First-principles data

CdZnSe2 (R3m) by PET-OMat-S (machine-learned potential) => bulk modulus K 48 GPa
NaLaHf2O6 (I-42m) by PBEsol => orientationally averaged effective hole mass (harmonic average) 1.143 m₀
In2Al3Sb5 (R3m) by HSEsol => computed minimum vertical band gap 1.234 eV
SnGe3Si2N8 (Imm2), -1% isotropic strain within the (001) plane by PBEsol => orientationally averaged effective hole mass (harmonic average) 0.896 m₀, strain energy 2.651 meV atom⁻¹, average in-plane normal stress (+ tensile, − compressive) -3.903 GPa
Sn2SSe (Amm2) by rev-vdW-DF2 => cell volume per atom 25.5 Å³/atom
AuI, sheet by PBE (remark: doubtful) => electron effective mass m* 1.46 m₀
tetragonal KSbF6 (P42/mcm) by PBEsol => cell volume per atom 16.9 Å³/atom
rock-salt YP (Fm-3m) by LDA => Fermi-level density of states 0.116 states/eV per atom
In8Te4Se3S (P3m1) by r²SCAN+D3(BJ) => cell volume per atom 32.3 Å³/atom
TaNbAsP (Imm2), -1.5% isotropic strain within the (001) plane by r2SCAN => unit-cell parameter a 3.326 Å, lattice parameter b 3.352 Å, cell length c 11.78 Å, calculated density 9.608 g/cm³, average nearest-neighbor distance 2.541 Å, minimum first-shell distance around Nb 2.541 Å
PbBr2 (R-3m), initial symmetry R-3m, configuration 1 by LDA (VWN) => computed minimum vertical band gap 2.274 eV [lab value: PbBr2 (Pnma): band gap = 4.23 eV (from exciton spectrum)]
ScBiAl2O6 (R3) by PBE => orientationally averaged effective hole mass (harmonic average) 1.651 m₀, Hill-averaged shear modulus GH 88.81 GPa, Hill Young's modulus EH 223.4 GPa, elastic tensor component C11 325.7 GPa, elastic tensor component C12 135.4 GPa